Computed values

Task: estimate the PBEsol result for rhombohedral In$_6$O [R-3m].
Answer: volume 30 Å³/atom

Q: What does MACE-MPA-0 (machine-learned potential) give for tetragonal La$_2$FeScO$_6$ [P4/mmm] (at 10 GPa)?
A: The volume is 12 Å³/atom.